Simulation summary

Within r2SCAN+rVV10, the reaction Ru(cymene)(chd) → C16H21Ru* + H* (by C-H scission; Ru(cymene)(chd) = (1,3-cyclohexadiene)(p-cymene)ruthenium) at a full inhibitor layer of aniline (bound by aniline → C6H6N* + ½ H2; 1.9 per nm²) on bare Ru(0001) surface (1.57 nm² cell) is found to have a Bader charge on the reacting Ru atom in the transition state of 0.13 e, a Bader charge on the reacting C atom in the transition state of -0.26 e and a Bader charge on the reacting H atom in the transition state of -0.08 e.